Calculated properties

Compound; System; Functional; Remark; Yttrium segregation energy with respect to the slab center (negative values favor segregation) [eV per Y]
unsupported 6-cation-layer HfO2 (101) slab cleaved from the tetragonal P42/nmc phase; indexed on a 3.6 × 3.6 × 5.2 Å cell, with 2 H2O taken up on each face, doped with 2 Y for Hf and 1 O vacancy per 45 Å² cell, dopants in the outermost cation layer at the face with the lower vacuum level before doping; r2SCAN on r2SCAN+rVV10 geometries; "the same calculation in r2SCAN+rVV10 missed its lab check; includes the doped film's leaving its phase; the doped film is only metastable with the dopants in the middle"; -0.424
a free-standing (001) film of 6 cation layers cut from antipolar orthorhombic (Pbca) Hf0.5Zr0.5O2; indexed on a 10.0 × 5.2 × 5.1 Å cell, Hf and Zr in alternate planes, bare, doped with 2 Y for Hf and 1 O vacancy per 53 Å² cell, dopants in the outermost cation layer; r2SCAN+rVV10; "this method missed its lab check; includes a lasting rearrangement of the host; includes a rearrangement of a face with the dopants in the middle"; -0.718
I41/amd TiO2 (anatase) as a freestanding (101) slab 6 cation layers thick; 2×1 lateral cell (39 Å²), no adsorbates, 2 substitutional Y at Ti sites and 1 V_O, dopants in the subsurface cation layer; LDA on r2SCAN+rVV10 geometries; the same calculation in r2SCAN+rVV10 missed its lab check; -0.175
substrate-free ZrO2 film 6 cation layers thick, cut parallel to the (001) plane of the monoclinic P21/c crystal; (2×1) surface supercell, unpassivated, 2 Y_Zr + 1 V_O per 54 Å², dopants in the top cation layer; LDA on r2SCAN+rVV10 geometries; "the same calculation in r2SCAN+rVV10 missed its lab check; the doped film is only metastable with the dopants in the middle"; -0.589